First-principles data

* amorphous SiO<sub>2</sub> surface with 4.1 OH groups per nm², band of the torsion of OH bonded to Si (mixed with the bend of OH bonded to Si; the higher in wavenumber of 2 such; one mode per cell) at the reacting site after the step O-SiHCl2* + H2O → O-SiHCl(OH)* + HCl (earlier: SiHCl3 binds at O-H and loses Cl as HCl), 1.5 nm² surface cell: rev-vdW-DF2 (remark: not checked against measurements; one small patch, and a learned potential made the glass; the product may have lower forms) out-of-plane IR intensity per cell 58 km/mol
* Si(110) surface with all other sites capped by H, band of the rock of CH3 bonded to Si (mixed with the wag of SiH2 bonded to C and Si; Si-C stretch of CH3 bonded to Si; the lower in wavenumber of 2 such; one mode per cell) at the reacting site after the step SiH3CH3(g) → SiH2CH3* + H* (at two bonded surface atoms (bare Si and bare Si)), 1.3 nm² surface cell: r²SCAN+rVV10 (remark: not checked against measurements; this method's intensities are noisy on Si and Ge, and weak ones by twofold or more; the product may have lower forms) out-of-plane IR intensity per cell 5.0 km/mol